Compound  Space group  Case  Method  Remark  Result
orthorhombic InHBr  No. 71  -  PET-MAD-S 1.6 (machine-learned potential)  -  volume per atom 28 Å³ per atom
ZnGePAs  Cc  -  r²SCAN  -  enthalpy of formation -0.3 eV per atom
orthorhombic Zr₃SiSe  No. 63  under biaxial strain of +2.4% in the (001) plane  HSE  -  average DOS within approximately ±0.2 eV of the Fermi level 0.349 states/eV per atom; energy relative to the unstrained structure 12.16 meV per atom; mean in-plane stress (negative in compression) 3.694 GPa
tetragonal BaSb₂O₆  No. 123  -  rev-vdW-DF2  doubtful: it includes the strain energy of another functional's geometry  enthalpy of formation -1.8 eV per atom
monoclinic CuCoS₂  No. 11  -  HSE  doubtful  enthalpy of formation -0.5 eV per atom
tetragonal AgGa₃As₂Se₂  No. 115  -  MS0  -  volume per atom 24 Å³ per atom
orthorhombic Rb₂AuCl  No. 63  -  GGA-PBEsol  -  lowest zone-centre optic mode frequency (negative when imaginary) 23.47 cm⁻¹
rhombohedral CaCu₄P₂  No. 166  +1% equibiaxial strain in (0001), other strain components zero  r2SCAN+D3(BJ)-ATM  -  average DOS within approximately ±0.2 eV of the Fermi level 0.174 states/eV per atom; energy relative to the unstrained structure 2.696 meV per atom; mean in-plane stress (negative in compression) 2.835 GPa